Calculated properties

| formula | space group | case | theory | remark | result |
|---|---|---|---|---|---|
| AuCrS2 | R-3m | - | DFT (r2SCAN) | - | net magnetic moment 0.00 μB per atom |
| Sr6Nb2O11 | P1 | (-111)-oriented surface | DFT (r2SCAN) | perhaps lowered by a distortion | surface energy 1.04 J/m² |
| Ti3SnO8 | P2/m | - | DFT (r2SCAN) | - | net magnetic moment 0.00 μB per atom |
| TlCuTiSe3 | Cmcm | - | hybrid DFT (HSE06) | - | computed band gap 0.20 eV |